First-principles data

Compound & Symmetry & Functional & Result \\
\hline
tetragonal Pt$_2$MnAl & P4/mmm & DFT (r2SCAN) & bulk modulus B$_0$ 188 GPa \\
YRuRhGe2 & I-4m2 & DFT (r2SCAN) & reflectance (λ = 450 nm) 41 %; reflectance (λ = 550 nm) 46 %; reflectance (λ = 633 nm) 50 %; reflectance (λ = 650 nm) 49 % \\